[r2SCAN] Na2ZnGeO4 (Pc): density = 3.89 g/cm³, energy above competing phases = -20 meV/atom, cohesive energy = 4.25 eV/atom
[HSE06] In4 O8 Sn1 (No. 12): calculated least direct gap = 2.74 eV, density = 6.26 g/cm³, energy above competing phases = 75 meV/atom
[r2SCAN+rVV10] Pd1 Sc2 (No. 227): volume = 19.9 Å³/atom
[r2SCAN+rVV10] Cu2 Ge1 Se4 Sr1 (No. 40): volume = 23.4 Å³/atom
[Boltzmann equation in r2SCAN] Hg2 Mo2 O7 (No. 2): share of the lattice thermal conductivity that is tunnelling between modes at 300 K by the Boltzmann equation in r2SCAN = 16.90 %, ratio of the best direction's lattice thermal conductivity to the worst's at 300 K by the Boltzmann equation in r2SCAN = 3.08, lattice thermal conductivity in its worst direction at 300 K by the Boltzmann equation in r2SCAN = 1.11 W/(m K), mean width of the phonons, as a share of their frequency, in r2SCAN at 300 K = 3.0 %, mean lattice thermal conductivity in r2SCAN at 300 K = 2.1 W/(m K)
[r2SCAN+rVV10] BiIn4Te3 (I4/mmm): bulk modulus = 50 GPa
[r2SCAN] Gd2 O4 Sr1(100) (No. 62): surface energy = 1.07 J/m2
[r2SCAN] Mn1 O4 V1 (No. 74): highest vibration at Γ, without the longitudinal shift = 860 cm⁻¹